DFT-PBEsol predicts that Cs2Ag2SeTe in P-6m2 has a volume of 33.6 Å³ per atom. DFT-HSE06 gives rhombohedral HfCdO3 in R-3, rhombohedral a lowest optical phonon at the zone centre (negative if imaginary) of 103.2 cm⁻¹. OFR2 predicts that Ru2CoAl3 in Cmmm has a volume of 12.6 Å³ per atom. HSE12 predicts that tetragonal Al2NiCo2Mo in I4mm, tetragonal (remark: doubtful: it relaxed to a cell whose proportions differ from the given one's by over 8%) has a density of states within about 0.4 eV of the Fermi level of 0.254 states/eV per atom, a spin polarisation near the Fermi level of -3.91 %, a largest spin moment on one atom of 1.868 μB and an energy of mixing from MoNi3Al2 and MoCo3Al2 in the P4/mmm structure of -279.9 meV/atom.